Calculated properties

With r2SCAN meta-GGA, we obtain for the 13 non-hydroxyl O atoms (those within 4 Å of the defect) at interstitial H (charge -1; as a hydroxyl; nearest metals Zn at 2.5 Å, Ga at 2.8 Å, In at 2.9 Å, Zn at 3.0 Å and Ga at 3.1 Å) in amorphous InGaZnO4 (cooled at 270 K/ps) (remark: not checked against measurements; a learned potential made the glass; metals trap two of the electrons, and in HSE06 such forms are almost never as stable as charge +1; includes a lasting rearrangement of the glass; without the cell's charged background, about 0.2 eV higher per unit of positive charge) a mean initial-state ΔE_B(O 1s) relative to the same atoms with no defect of -0.10 eV.